{"compound": "ZrHf2S3Se3", "space_group": "#156", "system": "at a pressure of 1 GPa", "method": "r2SCAN+D3(BJ)", "remark": "without LO-TO splitting", "highest zone-center phonon frequency [cm⁻¹]": 334}
{"compound": "HgSrKP", "space_group": "#216", "method": "DFT-r2SCAN", "remark": "without LO-TO splitting", "highest zone-center phonon frequency [cm⁻¹]": 160}
{"compound": "AgPbIrH6", "space_group": "P3m1", "method": "DFT-r2SCAN", "remark": "without LO-TO splitting", "highest zone-center phonon frequency [cm⁻¹]": 2056}
{"compound": "RhTi2Si2", "space_group": "#127", "method": "DFT-PBEsol", "remark": "without LO-TO splitting", "highest zone-center phonon frequency [cm⁻¹]": 465}